DFT results

[r2SCAN + SOC] monoclinic holmium oxysulfate (C2/c, no. 15), conduction electrons: thermopower S with 1e+18 carriers/cm³ at 600 K = -612 μV/K, thermopower S with 1e+19 carriers/cm³ at 600 K = -414 μV/K, thermopower S with 1e+20 carriers/cm³ at 600 K = -224 μV/K, thermopower S with 1e+21 carriers/cm³ at 600 K = -67 μV/K